Simulation summary

- splitting of a free CrF4 molecule into neutral CrF3 and F fragments: PBE0-D3(BJ)//ωB97X-D3(BJ) (remark: not checked against measurements) bond dissociation energy at 0 K 3.67 eV
- gas-phase dissociation GeMeBr2 → GeMeBr + Br: B2GP-PLYP-D3(BJ)//ωB97X-D3(BJ) (remark: not checked against measurements) bond dissociation energy at 0 K 2.08 eV
- gas-phase dissociation Hhfac → CF3CCHC(O)CF3 + OH, parent molecule: hexafluoroacetylacetone (enol): r2SCAN-D4//ωB97X-D3(BJ) (remark: not checked against measurements) bond dissociation energy at 0 K 5.08 eV
- reaction CuCl(g) → Cu(g) + Cl(g): CCSD(T)//ωB97X-D3(BJ) (remark: not checked against measurements) bond dissociation energy at 0 K 3.74 eV
- gas-phase dissociation Si(iBu)Cl3 → SiCl3 + iBu: ωB97M-V//ωB97X-D3(BJ) (remark: not checked against measurements) bond dissociation energy at 0 K 3.97 eV
- the gas-phase dissociation Ir(Me-amd)(C2H4)2 → Ir(Me-amd)(C2H4) + C2H4, Me-amd: N,N'-dimethylacetamidinato: r2SCAN-D4//ωB97X-D3(BJ) (remark: not checked against measurements) bond dissociation energy at 0 K 2.26 eV
- the gas-phase dissociation BBr3(NCMe) → BBr2(NCMe) + Br, NCMe: acetonitrile: r2SCAN-D4//ωB97X-D3(BJ) (remark: not checked against measurements) bond dissociation energy at 0 K 2.72 eV
- the gas-phase dissociation NbCl4(NCO) → NbCl4 + NCO: ωB97M-V//ωB97X-D3(BJ) (remark: not checked against measurements) bond dissociation energy at 0 K 2.97 eV
- gas-phase dissociation Ni(EtCp)F → Ni(EtCp) + F: ωB97M-V//ωB97X-D3(BJ) (remark: not checked against measurements) bond dissociation energy at 0 K 5.19 eV
- gas-phase dissociation PtMe2 → PtMe + CH3: PBE0-D3(BJ)//ωB97X-D3(BJ) (remark: not checked against measurements; includes a large, rough spin-orbit shift) bond dissociation energy at 0 K 2.67 eV
- splitting of a free GeF2(OH)2 molecule into neutral GeF(OH)2 and F fragments: r2SCAN-D4//ωB97X-D3(BJ) (remark: not checked against measurements) bond dissociation energy at 0 K 5.28 eV
- splitting of a free MnF2 molecule into neutral MnF and F fragments: ωB97M-V//ωB97X-D3(BJ) (remark: not checked against measurements) bond dissociation energy at 0 K 5.58 eV